First-principles data

With PBE, we obtain for a La atom occupying a Ba lattice site (site 1 of 2) in BaNbO$_{3}$ [#194] (substituted fraction x = 1/6) (remark: doubtful: it includes the strain energy of another functional's geometry) a substitution energy E$_{sub}$ of -0.02 eV.

Calculations on lithium antimonate [#148] with PBE+D3(BJ) (remark: doubtful) yield an orientationally averaged effective hole mass (harmonic average) of 3.611 m0.

Calculations on the (11-20) w-indium nitride surface (9.0-Å-thick slab) with PBE yield a mean nearest-neighbour distance of 2.139 Å, a slab thickness d between the centres of the outermost atoms of 7.248 Å and a shortest interatomic distance of 2.083 Å.

With r²SCAN, we obtain for a neutral Ru vacancy in RuCuAl$_{4}$ [#166] (24-atom simulation cell) an average outward breathing displacement of the defect's nearest neighbours of 0.030 Å and a maximum host-atom displacement Δr$_{max}$ of 0.035 Å.

Calculations on the (110) surface of chalcopyrite AgAlSe2 [I-42d] (4.2 Å film) with HSE06@PBE yield a CBM depth below vacuum of 3.30 eV.

Calculations on the (11-20) GaAl$_{4}$P$_{2}$Sb$_{3}$ surface [#160] (8.3-Å-thick slab) with PBE+D3 (remark: doubtful: it includes the strain energy of another functional's geometry) yield a surface energy of 0.67 J m-2.

Calculations on a neutral monovacancy in carbon [#141] (-1% biaxial (001) strain, 32-atom supercell, elemental reference states) with PBEsol yield a formation energy E$_{f}$ of 6.62 eV. Experiment gives C (graphite, P63/mmc) a vacancy formation energy of 7 eV (for C).

Calculations on distrontium cuprate [#71] with PBE yield a formation enthalpy of -2.10 eV/atom.